Simulation summary

beta-Si3N4 [P63/m], Y on Si's site, net spin 1 μB at charge 0 and 0 μB at charge -1
functional: hybrid DFT (HSE06)
trap level E_t − E_v (0/−): 0.64 eV
trap depth E_c − E_t (0/−): 5.13 eV

Ge dangling bond back-bonded to three Ge atoms near the Al₂O₃/Ge(001) interface, 0.6 Å into the Ge from interface 2, the lower (001) face of Ge against Al2O3, total charge +1, reaction: Ge-H + H on an anion → bare Ge + H2
functional: hybrid DFT (HSE06)
remark: one path at one site in one model; the path dips below its start; the reactants have a lower arrangement; not checked against measurements
IS energy vs. isolated DB⁰ + H₂(g) + h⁺ at the Ge VBM: -1.72 eV